Simulation summary

- EuCu4Ga in No. 65: r²SCAN states at the Fermi level 0.59 per eV per atom
- Eu4P2I3 in No. 164: r2SCAN+rVV10 states at the Fermi level 1.32 per eV per atom
- Ag8Zn3Al2 in C2/m: r²SCAN states at the Fermi level 0.27 per eV per atom
- ReTc in No. 187: r²SCAN states at the Fermi level 0.81 per eV per atom
- NaCuMnSe2S in No. 63: r²SCAN states at the Fermi level 0.31 per eV per atom
- Ba5In2As in I4/mcm: r²SCAN states at the Fermi level 0.59 per eV per atom
- TiNi3-type ThPd3 in No. 194: r²SCAN states at the Fermi level 0.22 per eV per atom
- Mn3Pd6Zn in P-1: r²SCAN states at the Fermi level 0.33 per eV per atom
- BaPdPtBi2 in No. 11: r2SCAN+rVV10 states at the Fermi level 0.51 per eV per atom
- Y2ZnGa in No. 225: r²SCAN states at the Fermi level 0.61 per eV per atom
- LaYZnIn in No. 216: r²SCAN states at the Fermi level 0.80 per eV per atom
- Fe3Ni4Zn in No. 47: r²SCAN states at the Fermi level 0.54 per eV per atom
- ordered Ta0.625Nb0.375 in No. 123: r²SCAN states at the Fermi level 1.31 per eV per atom
- NbPd14Ag in No. 123: r²SCAN states at the Fermi level 0.82 per eV per atom
- Zn7Ga4Al in P-3m1: r²SCAN states at the Fermi level 0.27 per eV per atom
- Ca16Si17N34 in F-43m: r²SCAN states at the Fermi level 0.22 per eV per atom
- Sc6RhSn2 in No. 189: r²SCAN states at the Fermi level 0.65 per eV per atom
- TiNbSnB in No. 187: r²SCAN states at the Fermi level 0.35 per eV per atom
- Fe5GaAl2 in I4/mmm: r²SCAN states at the Fermi level 0.70 per eV per atom
- Ti2TcGa in No. 123: r²SCAN states at the Fermi level 0.33 per eV per atom
- V4Ni2Rh3 in No. 12: r²SCAN states at the Fermi level 0.91 per eV per atom
- Ba2AgGa4Ge3 in No. 115: r²SCAN states at the Fermi level 0.37 per eV per atom
- Er6Cu16Al7 in No. 225: r²SCAN states at the Fermi level 0.45 per eV per atom
- Ca2TaIr3 in P63/mmc: r²SCAN states at the Fermi level 0.51 per eV per atom
- Mg13Ag3 in No. 187: r²SCAN states at the Fermi level 0.29 per eV per atom
- SrPdSbO6 in P312: r²SCAN states at the Fermi level 0.58 per eV per atom
- Mg4Ag15Al in No. 123: r²SCAN states at the Fermi level 0.29 per eV per atom
- CaAgSi2 in No. 63: r²SCAN states at the Fermi level 0.22 per eV per atom
- MnNiCu2 in I-4m2: r²SCAN states at the Fermi level 0.36 per eV per atom
- Sc11Mg9Rh4 in No. 65: r²SCAN states at the Fermi level 0.79 per eV per atom
- CuAu4Al3 in No. 139: r²SCAN states at the Fermi level 0.22 per eV per atom
- Zr4Ru2Rh in No. 166: r²SCAN states at the Fermi level 0.47 per eV per atom